* bare Mo(110) surface, reaction CHO2* → CHO* + O* at a full inhibitor layer of HCOOH (bound by HCOOH → CHO2* + ½ H2; 7.2 per nm²), 1.54 nm² cell: r²SCAN+rVV10 C–O separation at the saddle point for the bond that breaks 1.96 Å, lower limit of the transition-state imaginary frequency 316 cm-1